Computed values

## Ni$_3$Si (trinickel silicide) (space group #221), aluminum substituting for nickel, 1 out of 24
optB86b-vdW results
remark: doubtful: it includes the strain energy of another functional's geometry
energy of substitution: -0.21 eV

## Al5P2As3 (space group C2)
PET-MAD-S 1.6 (machine-learned potential) results
E$_{form}$: -0.66 eV per atom

## ordered Mg$_{0.5}$Zn$_{0.5}$Se (space group #33)
GGA-PBEsol results
bulk modulus: 55 GPa

## ZrMoSe$_3$Te (space group #156), arsenic substituting for selenium (site 2 of 3), 1 out of 12
r2SCAN+rVV10 results
energy of substitution: 1.30 eV

## HfCr$_3$Ge$_2$ (space group #194), neutral chromium-site vacancy (7-fold site), supercell size: 36 atoms
GGA-PBEsol results
remark: doubtful
average outward relaxation of the first-neighbor shell around the defect: -0.146 Å
largest host-atom relaxation distance: 0.266 Å

## K$_2$LiGaAs$_2$ (110) (space group #64), film thickness 14.4 Å
r²SCAN results
EA: 2.18 eV

## Zr$_4$C$_3$O (space group #65), fluorine substituting for oxygen, 1 out of 4
r²SCAN results
energy of substitution: 1.25 eV

## ZrNi$_2$Ge$_3$ (space group #139)
DFT-LDA results
calculated E$_g$: 0.00 eV

## Ni4Au2Sn7 (space group C2/m)
GGA-PBEsol results
N(E) within ~0.4 eV of E$_F$: 0.380 states/eV per atom
Hill-averaged shear modulus G$_H$: 45.31 GPa
Young's modulus (Voigt–Reuss–Hill average): 118.9 GPa
Poisson's ratio (Hill): 0.312
longitudinal sound speed in the polycrystalline material: 4.115 km/s
transverse acoustic velocity v$_T$ in polycrystalline form: 2.150 km/s

## Au$_2$Ag$_7$InSn$_2$ (space group #38), neutral silver on the gold site, supercell size: 36 atoms
vdW-DF results
N(E) within ~0.4 eV of E$_F$: 0.295 states/eV per atom

## Pt3Cu (space group R-3m), (11-20) surface, 4.1 Å film
HSE results
remark: doubtful: it includes the strain energy of another functional's geometry
surface energy per unit area: 2.08 J/m²

## Ta$_2$Al (001) (space group #141), film thickness 19.4 Å
r²SCAN results
mean NN distance: 2.809 Å
vertical distance between the film's topmost and bottommost nuclei: 17.37 Å
smallest interatomic separation: 2.808 Å